DFT results

| Formula | Space group | System | Theory | Magnetic moment [μB/atom] |
|---|---|---|---|---|
| TiNbMn2 | P4/mmm | on the lattice of HfNbMn2 | GGA-PBEsol | 0.13 |
| Fe6AlGe | P4/mmm | - | r²SCAN | 1.85 |